First-principles data

Q: What does r²SCAN shifted to the HSE06 gap give for Li2PdF6 [P42/mnm]?
A: The direct optical absorption onset E_onset at 1 μm⁻¹ is 4.49 eV, the calculated absorption onset energy minus bandgap is 0.21 eV, the direct optical absorption onset E_onset at 10 μm⁻¹ is 4.64 eV, the α_direct at λ = 589 nm is 0.00 per μm and the ideal solar cell efficiency for a 0.5 μm thick absorber with direct absorption only is 0.0 %.

Q: What does r²SCAN shifted to the HSE06 gap give for Ba4Bi3F17 [P1]?
A: The direct optical absorption onset E_onset at 1 μm⁻¹ is 6.53 eV, the calculated absorption onset energy minus bandgap is 0.06 eV, the direct optical absorption onset E_onset at 10 μm⁻¹ is 6.80 eV, the α_direct at λ = 589 nm is 0.00 per μm and the ideal solar cell efficiency for a 0.5 μm thick absorber with direct absorption only is 0.0 %.

Q: What does r²SCAN+rVV10 shifted to the HSE06 gap give for C2H4N2O4 [P-1]?
A: The direct optical absorption onset E_onset at 1 μm⁻¹ is 5.71 eV, the calculated absorption onset energy minus bandgap is 0.07 eV, the direct optical absorption onset E_onset at 10 μm⁻¹ is 6.08 eV, the α_direct at λ = 589 nm is 0.00 per μm and the ideal solar cell efficiency for a 0.5 μm thick absorber with direct absorption only is 0.0 %.

Task: estimate the r²SCAN shifted to the HSE06 gap result for Rb2Mg3O4 [C2/c].
Answer: direct optical absorption onset E_onset at 1 μm⁻¹ 4.79 eV, calculated absorption onset energy minus bandgap 0.20 eV, direct optical absorption onset E_onset at 10 μm⁻¹ 5.69 eV, α_direct at λ = 589 nm 0.00 per μm and ideal solar cell efficiency for a 0.5 μm thick absorber with direct absorption only 0.0 %

Task: estimate the r²SCAN shifted to the HSE06 gap result for Ca2Tc3O8 [C2/m].
Answer: direct optical absorption onset E_onset at 1 μm⁻¹ 3.16 eV, calculated absorption onset energy minus bandgap 0.05 eV, direct optical absorption onset E_onset at 10 μm⁻¹ 3.21 eV, α_direct at λ = 589 nm 0.00 per μm and ideal solar cell efficiency for a 0.5 μm thick absorber with direct absorption only 3.0 %

Q: What does r²SCAN+rVV10 shifted to the HSE06 gap give for RbNa3S2 [C2/m]?
A: The direct optical absorption onset E_onset at 1 μm⁻¹ is 2.97 eV, the calculated absorption onset energy minus bandgap is 0.09 eV, the direct optical absorption onset E_onset at 10 μm⁻¹ is 3.60 eV, the α_direct at λ = 589 nm is 0.00 per μm and the ideal solar cell efficiency for a 0.5 μm thick absorber with direct absorption only is 4.8 %.

Q: What does r²SCAN+U shifted to the HSE06 gap give for Zn2Fe3CrO8 [R-3m]?
A: The direct optical absorption onset E_onset at 1 μm⁻¹ is 3.07 eV, the calculated absorption onset energy minus bandgap is 0.20 eV, the direct optical absorption onset E_onset at 10 μm⁻¹ is 3.93 eV, the α_direct at λ = 589 nm is 0.00 per μm and the ideal solar cell efficiency for a 0.5 μm thick absorber with direct absorption only is 3.5 %.

Task: estimate the r²SCAN shifted to the HSE06 gap result for Tl2HfTe3O12 [R-3m].
Answer: direct optical absorption onset E_onset at 1 μm⁻¹ 4.37 eV, calculated absorption onset energy minus bandgap 0.83 eV, direct optical absorption onset E_onset at 10 μm⁻¹ 4.79 eV, α_direct at λ = 589 nm 0.00 per μm and ideal solar cell efficiency for a 0.5 μm thick absorber with direct absorption only 0.0 %

Q: What does r²SCAN shifted to the HSE06 gap give for LiGa(SeO3)2 [I-42d]?
A: The direct optical absorption onset E_onset at 1 μm⁻¹ is 6.14 eV, the calculated absorption onset energy minus bandgap is 0.02 eV, the direct optical absorption onset E_onset at 10 μm⁻¹ is 6.22 eV, the α_direct at λ = 589 nm is 0.00 per μm and the ideal solar cell efficiency for a 0.5 μm thick absorber with direct absorption only is 0.0 %.

Task: estimate the r²SCAN+U shifted to the HSE06 gap result for Sr3Cr(BO3)3 [R-3].
Answer: direct optical absorption onset E_onset at 1 μm⁻¹ 4.97 eV, calculated absorption onset energy minus bandgap 0.10 eV, direct optical absorption onset E_onset at 10 μm⁻¹ 6.33 eV, α_direct at λ = 589 nm 0.00 per μm and ideal solar cell efficiency for a 0.5 μm thick absorber with direct absorption only 0.0 %

Q: What does r²SCAN shifted to the HSE06 gap give for NaCd2ScF8 [Cmmm]?
A: The direct optical absorption onset E_onset at 1 μm⁻¹ is 7.07 eV, the calculated absorption onset energy minus bandgap is 0.47 eV, the direct optical absorption onset E_onset at 10 μm⁻¹ is 7.96 eV, the α_direct at λ = 589 nm is 0.00 per μm and the ideal solar cell efficiency for a 0.5 μm thick absorber with direct absorption only is 0.0 %.

Task: estimate the r²SCAN shifted to the HSE06 gap result for Bi2MgSnO6 [R3].
Answer: direct optical absorption onset E_onset at 1 μm⁻¹ 4.48 eV, calculated absorption onset energy minus bandgap 0.23 eV, direct optical absorption onset E_onset at 10 μm⁻¹ 4.52 eV, α_direct at λ = 589 nm 0.00 per μm and ideal solar cell efficiency for a 0.5 μm thick absorber with direct absorption only 0.0 %

Task: estimate the r²SCAN+U shifted to the HSE06 gap result for Ba2Co(BO3)2 [C2/m].
Answer: direct optical absorption onset E_onset at 1 μm⁻¹ 5.21 eV, calculated absorption onset energy minus bandgap 0.57 eV, direct optical absorption onset E_onset at 10 μm⁻¹ 6.24 eV, α_direct at λ = 589 nm 0.00 per μm and ideal solar cell efficiency for a 0.5 μm thick absorber with direct absorption only 0.0 %

Task: estimate the r²SCAN+rVV10 shifted to the HSE06 gap result for C15H20N2O [Cc].
Answer: direct optical absorption onset E_onset at 1 μm⁻¹ 4.36 eV, calculated absorption onset energy minus bandgap 0.03 eV, direct optical absorption onset E_onset at 10 μm⁻¹ 4.38 eV, α_direct at λ = 589 nm 0.00 per μm and ideal solar cell efficiency for a 0.5 μm thick absorber with direct absorption only 0.0 %

Q: What does r²SCAN shifted to the HSE06 gap give for NaSb(SO4)2 [C2/m]?
A: The direct optical absorption onset E_onset at 1 μm⁻¹ is 4.84 eV, the calculated absorption onset energy minus bandgap is 0.08 eV, the direct optical absorption onset E_onset at 10 μm⁻¹ is 4.85 eV, the α_direct at λ = 589 nm is 0.00 per μm and the ideal solar cell efficiency for a 0.5 μm thick absorber with direct absorption only is 0.0 %.

Q: What does r²SCAN+U shifted to the HSE06 gap give for Cr2TeO6 [P42/mnm]?
A: The direct optical absorption onset E_onset at 1 μm⁻¹ is 4.16 eV, the calculated absorption onset energy minus bandgap is 0.67 eV, the direct optical absorption onset E_onset at 10 μm⁻¹ is 4.72 eV, the α_direct at λ = 589 nm is 0.00 per μm and the ideal solar cell efficiency for a 0.5 μm thick absorber with direct absorption only is 0.2 %.